Compound & Symmetry & Case & Method & Result \\
\hline
Fr2CuCl5 & #123 & +1.5% biaxial strain in the (001) plane & r²SCAN & DOS within ~0.2 eV of E_F 0.399 states/eV per atom; spin polarization P close to the Fermi level 63.34 %; E_strained − E_unstrained 0.475 meV atom⁻¹; average in-plane stress (tensile positive) 0.261 GPa \\
Pd6Si & P4/mmm & at 2 GPa & LDA & DOS within ~0.2 eV of E_F 0.590 states/eV per atom \\
SrRh2S6 & P-31m & - & r2SCAN+SOC & DOS within ~0.2 eV of E_F 0.414 states/eV per atom \\
Co2Pd2Cu3 & #44 & +2% uniaxial strain along [100] & HSEsol & DOS within ~0.2 eV of E_F 0.299 states/eV per atom; spin polarization P close to the Fermi level -33.39 %; largest single-site spin moment (m_max) 2.396 μB \\
HfSiGe2 & #38 & - & WC & DOS within ~0.2 eV of E_F 0.468 states/eV per atom \\
AuIn2SnBi & #156 & +1.5% biaxial strain in the (0001) plane & r2SCAN+rVV10 & DOS within ~0.2 eV of E_F 0.438 states/eV per atom \\
MnOsSe2 & P-4m2 & - & LDA & DOS within ~0.2 eV of E_F 0.591 states/eV per atom; average v_F 2.950 10⁵ m/s; spin polarization P close to the Fermi level -30.96 %; largest single-site spin moment (m_max) 1.959 μB; magnetocrystalline anisotropy energy (MAE, easy axis positive) -0.626 meV atom⁻¹; MCA energy density (+ easy axis, − easy plane) -5.318 MJ/m³ \\
layered perovskite Sr2MoO4 & #139 & +2% uniaxial strain along [001], other dimensions held & r²SCAN & DOS within ~0.2 eV of E_F 0.313 states/eV per atom; E_strained − E_unstrained 3.791 meV atom⁻¹; uniaxial normal stress (compression negative) 4.412 GPa \\